Calculated properties

compound & symmetry & case & method & remark & result \\
\hline
h-boron nitride & - & H-N pair (H$_\text{i}$–N$_\text{B}$), at the measured lattice, charge 0, spin 1/2, about Cs symmetry, nucleus: B with 3 N at 1.42 to 1.46 Å, 2.92 Å from the atom with the most spin, mean of 2 alike & HSE06 & in a test radical the isotropic part was over 25% off the all-electron value & isotropic ¹¹B hyperfine coupling constant -0.24 MHz; A$_{dip}$(¹¹B) (A∥ = A$_{iso}$ + 2A_dip) 0.76 MHz \\
monoclinic HfO2 & P21/c & interstitial Rh, charge 0, spin 1/2, about C1 symmetry, nucleus: O with 3 Hf at 2.09 to 2.15 Å and 1 Rh at 2.17 Å, 2.17 Å from the atom with the most spin & HSE06 & this charge is never the stable one & p-orbital spin population in the atom's PAW sphere 0.039 electrons \\
reaction Ir(C2H4)(acac)* → Ir(acac)* + C2H4* on Ir(100) & - & acac: acetylacetonate & r2SCAN+rVV10//rev-vdW-DF2 & this method puts whole depositions too far uphill & reaction energy for separately adsorbed reactants and products 0.01 eV \\
t-KNbO$_{3}$(001) (space group P4mm) between Ni-terminated NiAl(001) electrodes in short circuit & - & 16 cation planes thick, ending in NbO2 below and KO above, CsCl-type NiAl strained to fit the film, abrupt single-domain model, polarized toward the top interface, reached by spontaneous reversal from the opposite polarity & RPBE on r2SCAN+rVV10 geometries & not checked against measurements; sensitive to the k-mesh; carriers spilled into the film in r2SCAN+rVV10, so barriers and fields reflect a pinned band edge, not the interface & through-thickness electric field in the film (positive along P, negative against it) -0.4 MV/cm \\